Within LAK ΔSCF on r2SCAN geometries, a Zn atom (neighbours O at 1.99, 2.07, 2.11 and 2.49 Å; H at 1.72 Å; nearest metal Ga at 2.93 Å; 1.72 Å from the defect) at an O vacancy holding two H (charge +2; as one H on metal and a hydroxyl; the missing O was bonded to 1 In, 1 Ga and 1 Zn; nearest metals Ga at 2.1 Å, Zn at 2.2 Å, In at 2.7 Å, Ga at 2.8 Å and Zn at 3.1 Å) in a-InGaZnO (In:Ga:Zn = 1:4:1) (remark: not checked against measurements; a learned potential made the glass; without the cell's charged background, about 0.2 eV higher per unit of positive charge) is found to have a Zn 2p core-level binding energy shift relative to the Zn average in the defect-free film of 1.07 eV.

A Zn atom (bonded to 3 O at 1.90 to 1.92 Å; 2.7 Å from the defect's centre; 1.7 Å into the amorphous InGaZnO4 from the interface) at an O vacancy with added S (charge +6; 2.3 Å into the amorphous InGaZnO4 from the interface) in a stack of a-Al$_{2}$O$_{3}$-coated a-InGaZnO$_{4}$ was studied in PBEsol ΔSCF on HSE06 geometries (remark: atoms' shifts narrowly missed their lab check; one small model of the interface; includes a wider rearrangement of the stack; an unsure alignment; atoms move off their sites; the passivant doesn't stay bonded at the defect), where its Zn 2p BE shift vs. the same atom without the defect equals 1.23 eV, its Zn 2p binding-energy shift excluding final-state screening, vs. the same atom with no defect equals 1.38 eV and its Zn 2p ΔBE, final-state part (with defect minus without, same atom) equals -0.15 eV.

A Zn atom (neighbours O at 1.94, 1.94 and 2.03 Å; H at 1.76 Å; nearest metal In at 3.08 Å; 1.76 Å from the defect) at an O vacancy holding two H (charge +2; as one H on metal and a hydroxyl; the missing O was bonded to 2 In and 2 Zn; nearest metals Zn at 1.9 Å, In at 2.2 Å, In at 2.5 Å, Zn at 2.6 Å and Ga at 3.3 Å) in a-InGaZnO (In:Ga:Zn = 1:1:2) was studied in r2SCAN ΔSCF (remark: not checked against measurements; a learned potential made the glass; without the cell's charged background, about 0.2 eV higher per unit of positive charge), where its Zn 2p core-level binding energy shift relative to the Zn average in the defect-free film equals 0.42 eV.

The nearest metal to an H on metal at an O vacancy holding two H (charge 0) in amorphous In-Ga-Zn oxide (In:Ga:Zn = 5:1:6) was studied in r2SCAN ΔSCF (remark: not checked against measurements; a learned potential made the glass; some sites include a lasting rearrangement of the glass), where its mean Zn 2p core-level binding-energy shift over 6 Zn sites (relative to the Zn mean in the defect-free film) equals 0.09 eV, its minimum Zn 2p core-level binding-energy shift over 6 Zn sites (relative to the Zn mean in the defect-free film) equals -0.14 eV, its Zn 2p core-level binding energy shift relative to the Zn average in the defect-free film (maximum over 6 sites where the atom is Zn) equals 0.37 eV, its 1σ scatter in ΔE$_{B}$(Zn 2p) over 6 sites where the atom is Zn equals 0.19 eV, its mean core-level binding-energy shift ΔE$_{B}$ of Zn 2p (3 sites bonded to 3 O and 1 H, zero at the Zn average of the defect-free film) equals 0.26 eV and its mean core-level binding-energy shift ΔE$_{B}$ of Zn 2p (3 sites bonded to 4 O and 1 H, zero at the Zn average of the defect-free film) equals -0.07 eV.